Simulation summary

At the MACE-MPA-0 (machine-learned potential) level, SiGe3O8 (P-4) (-1.2% biaxial strain in the (001) plane) shows an E(ε) − E(0) of 0.562 meV per atom and an average in-plane stress (tensile positive) of -0.446 GPa.